{"compound": "YNaI4", "space_group": "P2/c, No. 13", "method": "hybrid DFT (HSE06)", "calculated bandgap energy [eV]": 4.0}
{"compound": "Zn4Se3S", "space_group": "P-43m, No. 215", "system": "Br in an interstitial position (Br(i))", "method": "the study of a defect in DD-RSH-CAM (with r2SCAN's lattice and size correction)", "donor level below the CBM (DD-RSH-CAM) [eV]": 1.07, "DD-RSH-CAM acceptor transition level of the defect relative to the valence band maximum [eV]": 2.14, "min(E_T − E_V, E_C − E_T) for the deepest defect level in DD-RSH-CAM [eV]": 1.07}
{"compound": "Ag7NiSb8S8", "space_group": "P1", "method": "r2SCAN+rVV10", "density [g/cm3]": 5.52, "energy relative to competing phases [meV atom⁻¹]": 101, "cohesive energy (E_coh) [eV per atom]": 3.19}
{"compound": "Zn2Y2Te", "space_group": "P-6m2, No. 187", "method": "DFT (r2SCAN)", "total magnetic moment per atom [μ_B/atom]": 0.0}